First-principles data

Compound & System & Theory & Remark & Result \\
\hline
substitutional chlorine impurity (Cl_O) in an amorphous oxide of In and Ga in the atomic ratio 1:5 & at an O site originally bonded to Ga at 1.85 Å, Ga at 1.90 Å, Ga at 1.91 Å & DFT (r2SCAN) & a learned potential made the glass; not checked against measurements; one site in one model; includes a lasting rearrangement of the glass & (+/−) charge transition level below the CBM -0.63 eV \\
H at an interstitial site in amorphous In-Sn oxide (In:Sn = 5:1 at. ratio) & 155-atom sample no. 3 & HISS & a learned potential made the glass; not checked against measurements & (+1/-1) CTL below the CBM (minimum-energy site for each charge, hydridic H only at -1) -1.05 eV; E_CBM − ε(+1/-1), each charge state in its own ground-state site -0.38 eV \\
interstitial O in amorphous In-Ga-Zn-O with an In:Ga:Zn atomic ratio of 4:2:3 & at a site where it rests at charge 0 as a peroxide ion, with O bonded to In at 2.12 Å, In at 2.20 Å, In at 2.55 Å, and O bonded to Zn at 1.94 Å, In at 2.18 Å, Ga at 2.23 Å & hybrid DFT (HSE06) & a learned potential made the glass; not checked against measurements, and a related check on crystals missed; a single hole may be bound too weakly; one site in one model; includes a lasting rearrangement of the glass & (0/−) charge transition level below the CBM 0.51 eV \\
an O vacancy holding one H in amorphous Al-Sn-Zn oxide (Al:Sn:Zn = 1:2:4) & mean over sites & DFT (r2SCAN) & a learned potential made the glass; not checked against measurements; the RPA puts such levels lower in energy; some of its traps are shallow in r2SCAN, and may ionise in a larger cell; at some sites another trap is over 1 eV lower & (+/−) charge transition level below the CBM -0.67 eV; position of the +1/-1 charge-state transition below the conduction band bottom, once each charge state has taken any downhill hop -0.69 eV \\
substitutional nitrogen impurity (N_O) in an amorphous oxide of In and Zn in the atomic ratio 5:1 & at an O site originally bonded to In at 2.05 Å, In at 2.09 Å, In at 2.09 Å & hybrid DFT (HSE06) & a learned potential made the glass; not checked against measurements, and a related check on crystals missed; the RPA puts such levels lower in energy; one site in one model; may include the glass's own relaxation; includes a lasting rearrangement of the glass & (+/−) charge transition level below the CBM 0.33 eV \\
interstitial H in amorphous SnO2 & mean over sites & DFT (r2SCAN) & a learned potential made the glass; not checked against measurements; the RPA puts such levels lower in energy; some of its traps are shallow in r2SCAN, and may ionise in a larger cell & (+/−) charge transition level below the CBM -0.96 eV; position of the +1/-1 charge-state transition below the conduction band bottom, once each charge state has taken any downhill hop -0.97 eV \\
substitutional nitrogen impurity (N_O) in an amorphous oxide of In and Zn in the atomic ratio 1:2 & at an O site originally bonded to Zn at 1.94 Å, In at 2.17 Å, In at 2.17 Å, Zn at 2.32 Å & DD-PBE0 & a learned potential made the glass; not checked against measurements, and a related check on crystals missed; a single hole may be bound too weakly; one site in one model; includes a lasting rearrangement of the glass & (+/0) charge transition level below the CBM 1.30 eV; (0/−) charge transition level below the CBM 0.63 eV; (+/0) charge transition level above the VBM 1.47 eV; (0/−) charge transition level above the VBM 2.14 eV \\
O at an interstitial site in amorphous Ga-Zn oxide (Ga:Zn = 5:1 at. ratio) & at a site where it rests at charge 0 as a peroxide ion, with O bonded to Ga at 1.92 Å, Ga at 2.02 Å, and O bonded to Zn at 1.99 Å, Ga at 2.05 Å & hybrid DFT (HSE06) & a learned potential made the glass; not checked against measurements, and a related check on crystals missed; a single hole may be bound too weakly; one site in one model & (0/−) charge transition level below the CBM 1.81 eV; (−/2−) charge transition level below the CBM 2.00 eV; (0/−) charge transition level above the VBM 1.58 eV; (−/2−) charge transition level above the VBM 1.40 eV \\
Fe adatom on a freestanding h-BN monolayer & - & rev-vdW-DF2 & the conduction band edge is a weakly bound state; such values missed their lab check & (+/0) charge transition level below the CBM 3.58 eV; (0/−) charge transition level below the CBM 0.47 eV \\
interstitial O in amorphous In-Ga-Zn oxide (In:Ga:Zn = 10:1:1) & at a site where it rests at charge 0 as a peroxide ion, with O bonded to Ga at 1.86 Å, In at 2.40 Å, and O bonded to Zn at 2.19 Å, In at 2.20 Å, In at 2.22 Å & DFT (r2SCAN) & a learned potential made the glass; not checked against measurements, and a related check on crystals missed; a single hole may be bound too weakly; one site in one model; a lower form exists & (−/2−) charge transition level below the CBM 0.47 eV; (−/2−) charge transition level above the VBM 0.74 eV \\
substitutional fluorine impurity (F_O) in amorphous In-Ga-Zn-O of composition In:Ga:Zn = 1:4:1 & at an O site originally bonded to Ga at 1.87 Å, Ga at 2.10 Å, In at 2.18 Å & HISS & a learned potential made the glass; not checked against measurements; one site in one model; one of its charges may have a lower form & (+/−) charge transition level below the CBM -0.84 eV \\
interstitial H in amorphous In-Sn-Zn-O with an In:Sn:Zn atomic ratio of 1:1:1 & mean over sites & hybrid DFT (HSE06) & a learned potential made the glass; not checked against measurements; the RPA puts such levels lower in energy & charge transition level ε(+1/-1) below the CBM with the -1 state restricted to the hydride -1.24 eV \\